Calculated properties

formula  symmetry  functional  result
Tb2AgZn  P4/mmm  r2SCAN meta-GGA  density 8.81 g/cm^3; energy relative to competing phases 0 meV per atom; density of states at the Fermi energy 0.73 per eV per atom
Na2LiGa3Te6  Fdd2  DD-r²SCANH with spin-orbit coupling  calculated VBM–CBM gap 2.71 eV